DFT results

Compound  Space group  Case  Theory  Valence band maximum below the vacuum level [eV]
gold chromium sulfide (AuCrS₂)  R-3m, #166  (11-20) surface plane, 7.1 Å film  GGA-PBE  5.23
perovskite cadmium metastannate  -  (001) slab, 8.2 Å thick layer  GGA-PBE  6.55